Computed values

Compound; Symmetry; Case; experiment; Theory; Ionization energy [eV]
rock-salt ZnO (001) surface; Fm-3m; 6.5 Å thick film; ZnO (P63mc): ionisation energy 7.4 eV; HSE06@PBE; 6.54